| Compound | Space group | System | Theory | Remark | Result |
|---|---|---|---|---|---|
| adlayer of EtCp on Al/Ir-terminated IrAl(110) | - | 1.02 nm² cell | rev-vdW-DF2 | - | work function of the adsorbate-covered surface at 3.9 per nm² 3.59 eV; average Bader charge per adsorbate at a coverage of 3.9 nm⁻² -0.48 e |
| Mo | No. 229 | freestanding (100) thin film (t = 0.63 nm), 4 atomic layers, with 10.1 F atoms/nm² adsorbed in an ordered layer on the top face | r2SCAN | this method missed its lab check on elements' work functions | WF (avg. of top and bottom faces) 4.63 eV |
| clean Ru(0001) | - | inhibitor layer of 1-hexene (bound by BuCHCH2 → C6H11* + ½ H2), 1.57 nm² cell, 0.6 molecules per nm² | r²SCAN+rVV10 | - | work function (WF) 4.50 eV |
| Ag lattice-matched in-plane to an Al(111) substrate | - | 3 monolayers | r²SCAN+rVV10 | - | surface work function 4.64 eV; shortest interfacial bond length to substrate Al 2.78 angstrom; absolute value of the Hirshfeld-projected spin moment per atom, top layer 0.00 μ_B; surface d-band center vs. E_F, top layer -4.44 eV |
| NO adlayer on the Si-terminated NbSi2(10-12) surface | - | 1.53 nm² cell | rev-vdW-DF2 | the surface itself rearranges; at best metastable in rev-vdW-DF2 | work function of the adsorbate-covered surface at 0.7 per nm² 5.01 eV; average Bader charge per adsorbate at a coverage of 0.7 nm⁻² -1.68 e; work function of the adsorbate-covered surface at 2.6 per nm² 5.04 eV; average Bader charge per adsorbate at a coverage of 2.6 nm⁻² -1.78 e; work function of the adsorbate-covered surface at 7.2 per nm² 5.67 eV; average Bader charge per adsorbate at a coverage of 7.2 nm⁻² -1.86 e |
| C2H5 adlayer on the Ni(111) surface | - | 0.85 nm² cell | rev-vdW-DF2 | a forced packing, past saturation | work function of the adsorbate-covered surface at 9.4 per nm² 3.74 eV; average Bader charge per adsorbate at a coverage of 9.4 nm⁻² -0.25 e; work function of the adsorbate-covered surface at 10.6 per nm² 3.77 eV; average Bader charge per adsorbate at a coverage of 10.6 nm⁻² -0.24 e |
| NH2 adlayer on the Cu(111) surface | - | 0.9 nm² cell | rev-vdW-DF2 | - | work function of the adsorbate-covered surface at 1.1 per nm² 4.60 eV; average Bader charge per adsorbate at a coverage of 1.1 nm⁻² -0.40 e; work function of the adsorbate-covered surface at 4.4 per nm² 3.81 eV; average Bader charge per adsorbate at a coverage of 4.4 nm⁻² -0.44 e; work function of the adsorbate-covered surface at 6.7 per nm² 3.51 eV; average Bader charge per adsorbate at a coverage of 6.7 nm⁻² -0.45 e |
| adlayer of CoCp on Al/Co-terminated CoAl(110) | - | 0.91 nm² cell | rev-vdW-DF2 | - | work function of the adsorbate-covered surface at 1.1 per nm² 4.41 eV; average Bader charge per adsorbate at a coverage of 1.1 nm⁻² -0.41 e; work function of the adsorbate-covered surface at 3.3 per nm² 4.24 eV; average Bader charge per adsorbate at a coverage of 3.3 nm⁻² -0.47 e; work function of the adsorbate-covered surface at 4.4 per nm² 4.11 eV; average Bader charge per adsorbate at a coverage of 4.4 nm⁻² -0.43 e |
| iodine adatom layer on the CoSi2(110) surface exposing both cobalt and silicon | - | 1.21 nm² cell | rev-vdW-DF2 | - | work function of the adsorbate-covered surface at 5.8 per nm² 4.82 eV; average Bader charge per adsorbate at a coverage of 5.8 nm⁻² -0.27 e; work function of the adsorbate-covered surface at 6.6 per nm² 4.88 eV; average Bader charge per adsorbate at a coverage of 6.6 nm⁻² -0.26 e; work function of the adsorbate-covered surface at 7.4 per nm² 4.86 eV; average Bader charge per adsorbate at a coverage of 7.4 nm⁻² -0.26 e |
| an adlayer of N(CH3)2 on Al-terminated Al3Ti(110) | - | 1.4 nm² cell | rev-vdW-DF2 | lies above a mixture of thinner and denser layers in rev-vdW-DF2 | work function of the adsorbate-covered surface at 5.0 per nm² 3.40 eV; average Bader charge per adsorbate at a coverage of 5.0 nm⁻² -0.88 e |
| TiSi2 | No. 70 | freestanding (001) thin film (t = 1.7 nm), with a the shortest axis and c the longest, 8 atomic layers, with 5.1 H atoms/nm² adsorbed in an ordered layer on the top face | RPBE on rescaled r²SCAN geometries | this method missed its lab check on elements' work functions | WF (avg. of top and bottom faces) 3.66 eV |
| pseudomorphic Al on bare ZrN(100) | - | 1 monolayer | r²SCAN+rVV10 | - | surface work function 3.34 eV; shortest interfacial bond length to substrate N 2.01 angstrom; net Bader charge per atom of the first layer 0.28 e; absolute value of the Hirshfeld-projected spin moment per atom, top layer 0.00 μ_B |